DFT results

Compound  Symmetry  Theory  Mean atomic volume [Å³ per atom]
tetragonal Al2CTe  I-42d  r2SCANh  18.6